Simulation summary

Task: estimate the DFT (PBEsol) result for the (11-20) facet of In2AlNP2 in P3m1 (3.8 Å slab).
Answer: surface energy 0.60 J/m²

Task: estimate the DFT (PBE) result for the (10-11) surface of PtTe in R-3m (6.8 Å film) (remark: doubtful: it includes the strain energy of another functional's geometry).
Answer: surface energy 0.54 J/m²

Task: estimate the DFT (PBE) result for the (10-10) facet of HfN in P6_3/mmc (5.5 Å slab).
Answer: surface energy 1.94 J/m²

Task: estimate the DFT (PBEsol) result for the (100) facet of LaCu2Si2 in I4/mmm (4.1 Å slab).
Answer: surface energy 1.58 J/m²